Within MACE-MPA-0 (machine-learned potential), Ti₂Si₃C₅ [P3m1, trigonal] is found to have a C44 of 74.10 GPa, a ν_H of 0.301, a longitudinal wave speed c_L in a polycrystal of 9.179 km s⁻¹, a transverse wave speed c_T in a polycrystalline solid of 4.898 km s⁻¹ and a θ_D from the mean sound velocity of 720.2 K.

ordered Rb₂Se₀.₅Te₀.₅ [R3̄m, rhombohedral] was studied in PET-OMat-S (machine-learned potential), where its C44 equals 6.70 GPa, its ν_H equals 0.302, its longitudinal wave speed c_L in a polycrystal equals 2.578 km s⁻¹, its transverse wave speed c_T in a polycrystalline solid equals 1.373 km s⁻¹ and its θ_D from the mean sound velocity equals 125.0 K.